First-principles data

## Zn_Hf near the a-HfO₂/a-In₃GaZn₂O₈ interface, site in the amorphous HfO₂ film, 0.9 Å off interface 2, CN = 8 (O)
HSE06 results
remark: one site in one model; the glass itself may hold the carrier; includes a wider rearrangement of the stack; involves a charge at which the stack's own anions bond to each other; not converged with the cell's size; this method missed its lab check
+2/0 trap level above the valence band edge of amorphous In₃GaZn₂O₈: 0.94 eV
(+2/0) charge transition level below the CBM of amorphous In₃GaZn₂O₈: 1.33 eV
+2/0 trap level above the valence band edge of amorphous HfO₂: 0.89 eV
(+2/0) charge transition level below the CBM of amorphous HfO₂: 4.66 eV